DFT (r2SCAN) gives arsenic on the antimony site (5-fold site) in LaCu2Sb2 (space group Cmme, #67) (1 out of 12) a ΔE_sub of -0.28 eV. MACE-MPA-0 (machine-learned potential) predicts that the neutral arsenic vacancy (site 1 of 3) in In7As5Sb2 (space group Immm, #71) (vs. pure elements, 28 atoms/cell) has a formation energy of 0.06 eV. LC-ωPBE gives a neutral S interstitial in Pb8SSe7 (space group Pmmm) (32-atom cell) a computed largest energy gap near the Fermi level of 5.316 eV and a computed highest occupied to lowest unoccupied eigenvalue gap of 5.316 eV. MS-PBEl gives germanium on the selenium site in 1T-titanium diselenide (space group P-3m1, #164) (1 out of 18) (remark: doubtful: it includes the strain energy of another functional's geometry) a ΔE_sub of 2.85 eV. TASK gives a SrPS4(110) slab (space group P-1, #2) (thickness t = 10.8 Å) an E_vac − E_VBM of 6.28 eV. DFT (PBEsol) predicts that a (001) film of HfAg (about 13 Å thick, with Ta for the outermost Hf) has a work function Φ of 4.65 eV. DFT (PBEsol) gives chromium on the cobalt site in L12 CoPt3 (1 out of 8) a N(E) within ~0.4 eV of EF of 1.340 states/eV per atom, a spin polarization near the Fermi level of -35.78 % and a maximum local spin moment of 2.482 μ_B. MACE-MPA-0 (machine-learned potential) predicts that a Ti3TaW4(100) slab (space group Cmm2, #35) (thickness t = 7.9 Å) has an E_surf of 2.70 J m-2. DFT (r2SCAN) predicts that a VMo4(100) slab (space group C2/m, #12) (thickness t = 12.6 Å) has an E_surf of 3.08 J m-2. PBEsol+D3 gives Ba2Bi3SbO8 (space group Cm) (remark: doubtful) an electron effective mass of 1.48 m_0. rev-vdW-DF2 gives a (11-20) film of TiAuAl (approximately 11 Å thick, with Sn on the outermost Al sites) a magnetic moment per atom of 0.08 μB/atom. DFT (r2SCAN) predicts that LaPdCd (space group P-62m) has a N(E) within ~0.2 eV of EF of 0.670 states/eV per atom. DFT (PBEsol) predicts that a neutral O interstitial in Ge4SSeTe2 (space group R3m) (32-atom cell) (remark: doubtful: the cells may differ in a second way, such as a distortion that only some of them made, so their differences needn't come from the stated change) has a computed highest occupied to lowest unoccupied eigenvalue gap of 0.000 eV. optB86b-vdW predicts that Zn substituting for Si in CaCo2SiGe (space group I4mm) (1 in 5) has a N(E) within ~0.4 eV of EF of 0.546 states/eV per atom. DFT (r2SCAN) predicts that the (010) surface of VNiGe (space group P21/m) (6.1 Å film) has a ⟨dNN⟩ of 2.384 Å, a separation of the film's two opposite outermost atomic planes of 4.293 Å and a shortest nearest-neighbor distance of 2.306 Å. DFT (PBEsol) gives the neutral lanthanum vacancy (next to 3 As and 3 Sb) in La6Sb3As2Te (space group C2/m, #12) (cell size N_atoms = 36) a N(E) within ~0.4 eV of EF of 0.287 states/eV per atom. DFT (PBEsol) gives a neutral germanium-on-lead antisite defect in PbGe3 (space group P-4m2, #115) (cell size N_atoms = 32) a N(E) within ~0.4 eV of EF of 0.129 states/eV per atom. DFT (r2SCAN) predicts that the (110) surface of SrLaAu3 (space group Cmcm) (7.9 Å film) has an E_surf of 0.88 J m-2. DFT (r2SCAN) gives S substituting for Br (site 2 of 5) in CsHf2Br9 (space group P2/c) (1 in 36) a ΔE_sub of 2.36 eV. r2SCAN+D3(BJ) gives YAuO2 (space group R-3m, #166) a reciprocal of the direction-averaged inverse hole effective mass of 0.569 m_0. DFT (r2SCAN) predicts that Yb3AgHg2Ge3 (space group Amm2, #38) has an average distance between Hg and its 12 nearest neighbours of 3.141 Å. HSE06+D3 predicts that a sheet of Mo2SeS3 (space group Pm, #6) (3L) has a computed minimum direct band gap of 1.536 eV. DFT (PBEsol) predicts that Sb substituting for Sn in Sr4HgSn2 (space group R-3m) (1 in 8) has a maximum local spin moment of 0.026 μ_B. DFT (r2SCAN) gives the neutral germanium vacancy (site 1 of 4) in La2FeGe4 (space group Amm2, #38) (cell size N_atoms = 35) a N(E) within ~0.4 eV of EF of 0.482 states/eV per atom, a spin polarization near the Fermi level of -25.42 %, a M_tot per cell of 13.47 μ_B and a maximum local spin moment of 2.579 μ_B. PET-OMAD-S (machine-learned potential) gives cesium on the barium site in Ba2P (space group Cmce, #64) (1 out of 16) a ΔE_sub of 0.86 eV. DFT (r2SCAN) predicts that a neutral Rb vacancy in Cs2RbK2CuSb2 (space group R-3m) (32-atom cell) has an average outward relaxation of the first-neighbor shell around the defect of -0.102 Å and a maximum host-atom displacement of 0.305 Å. DFT (r2SCAN) predicts that an AuGaSe2(010) slab (space group Pna2_1, #33) (thickness t = 8.5 Å) has an E_vac − E_VBM of 5.91 eV. r2SCAN+SOC predicts that a BaAuGa(001) slab (space group P2_13, #198) (thickness t = 10.4 Å) has a work function Φ of 2.77 eV. mTASK predicts that the neutral phosphorus vacancy (site 1 of 2) in RbNaMg2P2 (space group P4mm, #99) (cell size N_atoms = 24) (remark: doubtful) has a M_tot per cell of 1.001 μ_B. hybrid DFT (HSE06) predicts that calcium on the cadmium site in Cu2CdSnTe4 (space group I-42m, #121) (1 out of 4) has a ΔE_sub of -1.67 eV. PBEsol+D3 gives a GaAl4P4As(010) slab (space group Cm, #8) (thickness t = 7.8 Å) a conduction band minimum below the vacuum level of 4.35 eV. DFT (LDA) predicts that the (100) surface of InPS2Se2 (space group C2) (5.9 Å film) (remark: doubtful: it includes the strain energy of another functional's geometry) has an E_surf of 0.41 J m-2.